Q: What does DFT-r2SCAN give for Se3Te5Y4 in Fmm2 (remark: doubtful: the cell and its end members may not have kept one structure)?
A: The ΔE_mix vs. P4/nmm YTe2 and P4/nmm YSe2 is 38.72 meV per atom.